Calculated properties

r2SCAN+rVV10 gives antipolar orthorhombic (Pbca) ZrO2 with N on 1.56% of the anion sites and Cl on 1.56% of the anion sites (stress-free, Zr32O62NCl cell) a CN_eff(Cl) of 3.2 and an average length of bonds to Cl of 2.485 Å.